At the LAK on r2SCAN geometries level, an O atom (bonded to 1 In and 3 Zn; 3.01 Å from the defect) at an O vacancy holding two H (charge +2; as one H on metal and a hydroxyl; the missing O was bonded to 1 In and 2 Zn; nearest metals Zn at 1.9 Å, Zn at 2.0 Å, In at 2.1 Å, In at 3.3 Å and Ga at 3.4 Å) in amorphous In-Ga-Zn oxide (In:Ga:Zn = 3:1:2) (remark: such values missed their lab check; a learned potential made the glass; the sign means little, as η is near 1) shows a ¹⁷O quadrupolar coupling constant C_Q of -2.69 MHz.

At the r2SCAN level, Hf₀.₅Zr₀.₅O₂:(La,Mo) in the polar Pca2₁ phase, on 12.5% and 6.25% of cation sites respectively (unstressed, one Hf₁₃Zr₁₃La₄Mo₂O₆₄ SQS, +P to −P along the lowest unconstrained path located, 32 f.u. switched) (remark: not checked against measurements; the path passes a structure below both polar states; its saddle is one of uniform reversal) shows a polarization reversal barrier of 1.6 meV per formula unit.